First-principles data

- Te [Cmmm], (100) surface, 9.0 Å film: PBEsol (remark: doubtful) density of states within about 0.2 eV of the Fermi energy 0.675 states/eV per atom
- SSnTe(001) surface [#216], 11.3 Å thick: PBE density of states within about 0.2 eV of the Fermi energy 0.248 states/eV per atom
- NiSi(001) surface [#59], 9.4 Å thick: PBEsol density of states within about 0.2 eV of the Fermi energy 0.461 states/eV per atom
- CoNiSi₂(110) surface [#25], 6.5 Å thick: LDA density of states within about 0.2 eV of the Fermi energy 0.610 states/eV per atom, maximum local spin moment 0.000 μ_B
- GeIrPtSi(110) surface [#26], 9.3 Å thick: r2SCAN+SOC density of states within about 0.2 eV of the Fermi energy 0.427 states/eV per atom
- hcp Cd [P63/mmc]: WC (remark: doubtful) density of states within about 0.2 eV of the Fermi energy 0.261 states/eV per atom, mean magnitude of the group velocity on the Fermi surface 12.84 10⁵ m/s
- Al₅CoNi(010) surface [#8], 7.0 Å thick: PBE density of states within about 0.2 eV of the Fermi energy 0.586 states/eV per atom
- 6R-S₂Ta [#160], 2D sheet, 2-layer: r²SCAN density of states within about 0.2 eV of the Fermi energy 0.577 states/eV per atom
- AuInSn(112̄0) surface [#156], 5.6 Å thick: PBE density of states within about 0.2 eV of the Fermi energy 0.592 states/eV per atom
- Al₂Ba₃Si₂(010) surface [#71], 7.7 Å thick: r²SCAN density of states within about 0.2 eV of the Fermi energy 0.639 states/eV per atom
- NiPdSi [F-43m], (110) surface, 3.9 Å film: PBE density of states within about 0.2 eV of the Fermi energy 0.473 states/eV per atom
- CaC2-type C₂Lu(100) surface, 8.8 Å thick: revPBE+D3(BJ) density of states within about 0.2 eV of the Fermi energy 0.306 states/eV per atom